DFT results

thermal ALD of ruthenium on Ru(0001) with bis(ethylcyclopentadienyl)ruthenium as the precursor and N2O as the co-reactant, doses: 10 Pa for 2 s then 100 Pa for 10 s, with 5 s purges
functional: a mean-field microkinetic model on optB88-vdW//rev-vdW-DF2 (worse than guessing on published processes)
remark: this model missed its lab check; the model has no sink for the precursor's carbon, so any that stays limits growth; no growth of Ru, with solid C favoured; that may be false, as this functional puts deposition too far uphill
net growth per cycle (GPC) of Ru at 100 °C: 0.00 atoms/nm²
net growth per cycle (GPC) of Ru at 200 °C: 0.00 atoms/nm²

thermal ALD of RuSi on Ru/Si-terminated CsCl-type RuSi(110) from Ru(Me-amd)2(CO)2, then SiH4, then H2, doses: 10 Pa for 2 s then 100 Pa for 10 s then 100 Pa for 10 s, with 5 s purges, Me-amd: N,N'-dimethylacetamidinate
functional: a mean-field microkinetic model on r2SCAN+rVV10//rev-vdW-DF2 (worse than guessing on published processes)
remark: this model missed its lab check; growth from the precursor alone may be false; the model has no sink for the precursor's carbon, so any that stays limits growth; saturation is unsure, as dense layers rebuild the surface; self-limited growth, off the film's composition, with solid Si3N4 favoured
net growth per cycle (GPC) of Ru at 300 °C: 0.29 atoms/nm²
net growth per cycle (GPC) of Si at 300 °C: 0.44 atoms/nm²